At the optB88-vdW//r²SCAN+rVV10 level, the reaction O-H* + Hf(NMe2)4 → O-Hf(NMe2)3* + HNMe2 (Hf(NMe2)4 = tetrakis(dimethylamido)hafnium) at a full inhibitor layer of 3-hexyne (bound by hexyne → C6H10*; 0.6 per nm²) on disordered RuO2 layer on Ru(0001), with 3.8 OH per nm² (a model of ruthenium's native oxide) (1.57 nm² cell) (remark: not checked against measurements; its electronic state is in doubt; one patch of a glass that a learned potential made) shows an energy of the adsorbed products relative to the separated reactants of -3.30 eV.

At the rev-vdW-DF2//r²SCAN+rVV10 level, the reaction [C6H6N]* + MoO2Cl2 → Cl* + [C6H6N]MoO2Cl at a full inhibitor layer of aniline (bound by aniline + OH* → C6H6N* + H2O; 4.9 per nm²), less one molecule per cell, on hydroxylated wurtzite ZnO(0001), with 5.6 bridging OH per nm² (1.44 nm² cell) (remark: not checked against measurements; the polar slab has an unscreened field) shows an energy of the adsorbed products relative to the separated reactants of -0.27 eV and a reaction energy to the fully separated products, referenced to the separated reactants of 0.01 eV.

At the rev-vdW-DF2//r²SCAN+rVV10 level, the reaction [C6H5FN]* + HfCl4 → Cl* + [C6H5FN]HfCl3 at a full inhibitor layer of FC6H4NH2 (bound by FC6H4NH2 + OH* → C6H5NF* + H2O; 3.3 per nm²), less one molecule per cell, on amorphous HfO₂ with 6.7 OH/nm² (1.19 nm² cell) (remark: not checked against measurements; one patch of a glass that a learned potential made) shows a reaction energy to the fully separated products, referenced to the separated reactants of -0.05 eV.

According to rev-vdW-DF2//r²SCAN+rVV10, the reaction Ru(acac)(CO)2* + H2 → RuH(CO)2* + Hacac on Cu2O(100) with 5.6 bridging OH per nm² (a model of copper's native oxide), carrying the product of O-H* + Ru(acac)2(CO)2 → O-Ru(acac)(CO)2* + Hacac (1.43 nm² cell) (remark: not checked against measurements; the precursor's own reaction is doubtful; the reference surface relaxed to a lower form; the surface rearranged as it relaxed) has an energy of the adsorbed products relative to the separated reactants of -0.74 eV, a reaction energy to the fully separated products, referenced to the separated reactants of 0.66 eV, a reaction energy from the separated reactants to the separated products, with the surface annealed of 0.56 eV and a desorption energy of the gaseous by-product of 1.40 eV.

According to rev-vdW-DF2//r²SCAN+rVV10, the reaction WOCl4 → WOCl4* (between the inhibitors) at a full inhibitor layer of butanethiol (bound by BuSH → C4H9S* + ½ H2; 6.1 per nm²), less one molecule per cell, on bare tungsten(110) (1.48 nm² cell) (remark: not checked against measurements; the inhibitors move aside, over an unknown barrier; the reference layer relaxed to a lower form) has an energy of the adsorbed products relative to the separated reactants of -2.45 eV.

According to ωB97M-V//r²SCAN+rVV10, the reaction Ru(chd)(CO)2* + H2 → RuH(CO)2(chd·H)* (and then RuC8H10O2 leaves to the gas) on Ru(chd)(CO)₃-dosed a-Al₂O₃, 7.2 OH/nm², i.e. Ru(chd)(CO)₃ → Ru(chd)(CO)₂* + CO (1.11 nm² cell) (remark: not checked against measurements; one patch of a glass that a learned potential made; the path runs on past a lower product; the slab has a lower form) has an energy of the adsorbed products relative to the separated reactants of 0.41 eV, a reaction energy to the fully separated products, referenced to the separated reactants of 1.47 eV and a desorption energy of the gaseous by-product of 1.06 eV.

According to optB88-vdW//r²SCAN+rVV10, the reaction N-H* + Ru(tmm)(CO)3 → N-Ru(CO)3(tmm·H)* (Ru(tmm)(CO)3 = tricarbonyl(trimethylenemethane)ruthenium) on β-Si₃N₄(0001) with Si-H and NH surface densities of 6.0 and 6.0 nm⁻² (1.50 nm² cell) (remark: not checked against measurements) has a reaction energy with the products still adsorbed and the surface annealed, referenced to the separated reactants of 0.07 eV.

At the rev-vdW-DF2//r²SCAN+rVV10 level, the reaction O-H* + MoO2Cl2 → O-MoO2Cl* + HCl at a full inhibitor layer of pyridine (bound by pyridine → C5H4N* + H*; 2.0 per nm²) on a-MoO₃ surface (4.1 OH nm⁻²) representing the native oxide of molybdenum (1.46 nm² cell) (remark: not checked against measurements; one patch of a glass that a learned potential made) shows an energy of the adsorbed products relative to the separated reactants of -0.91 eV.

At the HSE06-D3(BJ)//r²SCAN+rVV10 level, the reaction O-[C3H9Si]* + Cu(hfac)2 → O-Cu(hfac)* + [C3H9Si]hfac (Cu(hfac)2 = bis(hexafluoroacetylacetonato)copper) at a full inhibitor layer of (dimethylamino)trimethylsilane (bound by SiMe3(NMe2) + H* → SiC3H9* + C2H7N; 2.8 per nm²), less one molecule per cell, on amorphous SiO₂ with 4.1 OH/nm² (1.45 nm² cell) (remark: not checked against measurements; one patch of a glass that a learned potential made; the slab has a lower form) shows an energy of the adsorbed products relative to the separated reactants of 1.01 eV and a reaction energy to the fully separated products, referenced to the separated reactants of 1.45 eV.

At the HSE06-D3(BJ)//r²SCAN+rVV10 level, the reaction MoF6 → MoF5* + F* on H/Ge(100)-(2×1) at one H per dimer atom (1.28 nm² cell) (remark: not checked against measurements) shows an energy of the adsorbed products relative to the separated reactants of 0.11 eV.

At the rev-vdW-DF2//r²SCAN+rVV10 level, the reaction AlH3(NMe3) → AlH2(NMe3)* + H* (AlH3(NMe3) = trihydrido(trimethylamine)aluminium) at a full inhibitor layer of butanethiol (bound by BuSH → C4H9S* + ½ H2; 5.7 per nm²) on bare ruthenium(0001) (1.57 nm² cell) (remark: not checked against measurements; other bonds change too; the inhibitors move aside, over an unknown barrier) shows an energy of the adsorbed products relative to the separated reactants of 0.12 eV.

According to rev-vdW-DF2//r²SCAN+rVV10, the reaction aniline → NHPh* + H* (by N-H scission, with the H going to the surface's N) on uncovered cubic TaN(100) in a distorted form (1.54 nm² cell) (remark: not checked against measurements; a structure isn't fully relaxed; its electronic state is in doubt; the ideal slab's distortion is peculiar to this cell) has a reaction energy with the products still adsorbed and the surface annealed, referenced to the separated reactants of -1.63 eV.